| Formula | System | Functional | Remark | +6/+5 trap level above the valence band edge of amorphous In2O3 [eV] | +5/+4 trap level above the valence band edge of amorphous In2O3 [eV] |
|---|---|---|---|---|---|
| an O vacancy with 2 N in place of 2 O beside it near the interface of amorphous HfO2 on amorphous In2O3 | 6.5 Å into the amorphous In2O3 from interface 1 | TASK | one site in one model; the glass itself may hold the carrier; involves a charge at which two N have bonded as N2 or its anion; the defect moves or rebonds away from this site; includes a wider rearrangement of the stack; the same calculation in HSE06 missed its lab check | 1.25 | 1.64 |